Simulation summary

Within harmonic transition-state theory on optB88-vdW//rev-vdW-DF2, the reaction Ni(iPr-amd)2* → Ni(iPr-amd)* + iPr-amd* on Ni/Si-terminated NiSi(111) precovered with 3.9 Cl per nm² (1.54 nm² cell, iPr-amd: N,N'-diisopropylacetamidinate) (remark: the same calculation in rev-vdW-DF2 missed its lab check on clean surfaces' barriers; the surface itself rearranges; the layer rearranges into a higher form than its reference, and a lower one may exist; an adsorbed state may be short-lived; the saddle has no imaginary mode on a rigid slab; the search may have missed a lower arrangement of the layer; may be too fast, as any rise to the separated fragments isn't counted) is found to have a log10 kf(200 °C) in s⁻¹ of 6.1, a log10 kf(300 °C) in s⁻¹ of 6.9 and a log10 kf(400 °C) in s⁻¹ of 7.5. gaseous Pd(NH2)(hfac) (name: amido(hexafluoroacetylacetonato)palladium) was studied in ωB97M-V//ωB97X-D3(BJ) (remark: not checked against measurements; spin-contaminated), where its vertical detachment energy of the anion equals 3.06 eV. the gas-phase dissociative ionization e⁻ + SbCl3(thf) → SbCl3 + THF⁺ + 2 e⁻ (thf: tetrahydrofuran) was studied in ωB97M-V//ωB97X-D3(BJ) (remark: not checked against measurements), where its thermodynamic threshold energy at 0 K equals 9.70 eV. Within harmonic transition-state theory on rev-vdW-DF2, the reaction Mo(CO)2* → Mo(CO)* + CO* on Mo/Si-terminated tetragonal MoSi2(110) (remark: this method missed its lab check on barriers) is found to have a log10 kf(200 °C) in s⁻¹ of 5.1, a log10 kf(300 °C) in s⁻¹ of 6.5, a log10 kf(400 °C) in s⁻¹ of 7.5 and a 300 °C reverse rate constant per site at unit coverages, log10(k/s⁻¹) of 10.2. The Ir_Ge defect in diamond-cubic germanium was studied in DD-RSH-CAM (remark: an unsure finite-size correction; unreliable, as a larger cell changes the relaxation energy greatly; this method missed its lab check on levels), where its Franck–Condon shift for electron capture at charge 0 equals 0.28 eV. Within LAK ΔSCF on r²SCAN geometries, an In atom (with a share of the trapped electrons; neighbours O at 2.07, 2.17, 2.20 and 2.27 Å; nearest metal In at 2.79 Å; 2.82 Å from the defect) at interstitial H (charge -1; as a hydroxyl; nearest metals Ga at 2.4 Å, In at 2.8 Å, In at 3.0 Å, In at 3.2 Å and Ga at 3.2 Å) in a-InGaZnO (In:Ga:Zn = 3:2:1) (remark: not checked against measurements; a learned potential made the glass; it may ionize in a larger cell; metals trap two of the electrons, and in HSE06 such forms are almost never as stable as charge +1; includes a lasting rearrangement of the glass; without the cell's charged background, about 0.2 eV higher per unit of positive charge) is found to have an In 3d XPS binding energy shift vs. the mean over In atoms in the defect-free film of -0.55 eV. the gas-phase ligand exchange SiH2I2 + Al(N(CH3)2)3 → SiH2IN(CH3)2 + Al(N(CH3)2)2I was studied in PBE0-D3(BJ)//ωB97X-D3(BJ) (remark: not checked against measurements), where its ΔrH(298 K) equals -64.5 kJ mol⁻¹. A surface O atom (bonded to 3 Hf, and to Ti of the adsorbate; 1.3 Å below the adsorbate-free surface's top heavy atom) beside intact adsorbed Ti(OMe)4 on hydroxylated monoclinic HfO2(-111), with 2.3 terminal OH and 2.3 bridging OH per nm² (coverage 0.76 per nm²) was studied in r²SCAN on r²SCAN+rVV10 geometries (remark: a bond of the surface opens), where its ground-state Bader charge of O equals -1.30 e and its Bader charge on O in the core-hole state, including the charge of the hole equals -0.81 e.